HSE06 on r²SCAN geometries gives an O atom (bonded to 1 Ga and 2 Zn; 3.16 Å from the defect) at interstitial H (charge -1; as a hydroxyl; nearest metals Zn at 2.3 Å, Zn at 2.6 Å, In at 2.9 Å, In at 3.0 Å and In at 3.3 Å) in low-density amorphous InGaZnO4 (5.24 g/cm³) (remark: such values missed their lab check; a learned potential made the glass; metals trap two of the electrons, and in HSE06 such forms are almost never as stable as charge +1) a ¹⁷O C_Q of 4.27 MHz. ωB97X-D3(BJ) predicts that gaseous CHFI2 (name: fluorodiiodomethane) has a C partial atomic charge (Hirshfeld) of -0.01 e, a H partial atomic charge (Hirshfeld) of 0.06 e, a F partial atomic charge (Hirshfeld) of -0.09 e and a Hirshfeld (stockholder) charge of each I atom of 0.02 e. PBE0-D3(BJ)/SMD//B3LYP-D4 gives Si-Si scission by H2O(l) (Si model cluster: SiH2(OH)-SiH2OH) (3 additional explicit water molecules, pure water, associative pathway, not the lowest one found) (remark: this method missed its lab check) a Gibbs energy of activation at 25 °C taken as the largest increase from the reactants or any preceding minimum of 108.6 kJ mol⁻¹. transition-state theory on r²SCAN-D4//PBE0-D3(BJ) predicts that the gas-phase reaction AsCl3 + H2O → AsCl2(OH) + HCl (remark: not checked against measurements; the barrier from the reactants' complex may be much higher) has a lg(k′/s⁻¹) at 200 °C and 100 Pa coreactant partial pressure, pseudo-first-order of -2.9, a lg(k′/s⁻¹) at 300 °C and 100 Pa coreactant partial pressure, pseudo-first-order of -2.0 and a lg(k′/s⁻¹) at 400 °C and 100 Pa coreactant partial pressure, pseudo-first-order of -1.3. PBE0-D3(BJ)//ωB97X-D3(BJ) gives the gas-phase dissociation C6F5 → C6F4 (SMILES Fc1c#cc(F)c(F)c1F) + F (parent molecule: pentafluorophenyl radical) (remark: not checked against measurements) a BDE(0 K) of 4.08 eV. PBEsol predicts that interstitial H in CaF2 [Fm-3m] (in the lowest form on its migration path) (remark: not checked against measurements) has a lowest principal value of the force dipole tensor at defect charge q = +1, Fermi level at the top of the valence band (positive when it dilates the crystal) of 1.4 eV, an intermediate principal component of the defect elastic dipole in charge state +1, Fermi energy at the valence-band maximum, positive for a defect that expands the host of 2.2 eV and a highest principal component of the elastic dipole tensor, P_max (charge state +1, Fermi level at the valence band maximum, positive for expansion of the host) of 7.6 eV. HSE06 ΔSCF on r²SCAN+rVV10 geometries predicts that a C atom (bonded to 2 H and 2 C; one of 2 alike) of intact adsorbed BuOH on amorphous HfO2 with 6.7 OH groups/nm² (coverage 0.84 × 10¹⁴ cm⁻²) (remark: not checked against measurements; one small patch, and a learned potential made the glass) has a core-level C 1s binding-energy shift (relative to C bonded to 2 H and 2 C in gaseous BuOH, 1.52 and 1.52 Å from its heavy neighbours) of -0.75 eV. a collision-limit estimate on r²SCAN-D4//PBE0-D3(BJ) predicts that the gas-phase reaction ZrCl4(thf) → ZrCl4 + THF (thf: tetrahydrofuran) (remark: not checked against measurements) has an upper bound on log10(k∞/s⁻¹) at 200 °C of 8.8, an upper bound on log10(k∞/s⁻¹) at 300 °C of 10.4 and an upper bound on log10(k∞/s⁻¹) at 400 °C of 11.5. r²SCAN+rVV10 predicts that the reaction HfCp(OMe)3 → C8H13HfO3* + H* (by C-H scission; HfCp(OMe)3 = (cyclopentadienyl)trimethoxohafnium) at a full inhibitor layer of bis(dimethylamino)dimethylsilane (bound by SiMe2(NMe2)2 → SiC6H17N2* + ½ H2; 1.9 per nm²), less one molecule per cell, on Ru(0001) (clean surface) (slab cell with a surface area of 1.57 nm²) (remark: not checked against measurements) has a saddle-point energy relative to the isolated reactants of -1.12 eV, an activation barrier from the adsorbed state of 0.56 eV, a change in transition-state energy due to the inhibitor (inhibited − uninhibited, most favorable site on each) of 1.36 eV and a ΔE_rxn (separated reactants → adsorbed products) of -1.82 eV. r²SCAN on r²SCAN+rVV10 geometries predicts that a Hf atom (in a molecule with no bond to the surface; bonded to O and 11 C) of intact adsorbed Hf(MeCp)2Me(OMe) on amorphous SiO2 with 4.1 Si-CH3 per nm² (coverage 0.69 per nm²) (remark: one small patch, and a learned potential made the glass) has a ground-state partial charge on Hf from Bader analysis of 2.21 e, a Bader charge on Hf in the core-hole state, including the charge of the hole of 2.12 e and a number of electrons gained by the adsorbate on core-hole formation from Bader analysis, which overestimates the charge transfer of 0.04. PBEsol ΔSCF on r²SCAN+rVV10 geometries gives a C atom (bonded to 2 H and 2 C; one of 2 alike) of intact adsorbed tricarbonyl(1,3-cyclohexadiene)ruthenium on bare Mo(110) (coverage 0.89 per nm²) (remark: not checked against measurements; a charge-transfer final state, so the main line may lie higher) a core-level C 1s binding-energy shift (relative to C bonded to 2 H and 2 C in gaseous Ru(chd)(CO)3, after adding the adsorbate-free surface's work function) of -1.12 eV. DD-PBE0 on r²SCAN geometries predicts that an extra Sr atom in OSG (SiCOH) in which one quarter of the bridges are CH2 (charge state +1, EF at midgap, averaged over the lowest-energy site of each cell) (remark: not checked against measurements; the glass is a bond-switching model) has a solution energy relative to an isolated Sr atom of -1.89 eV.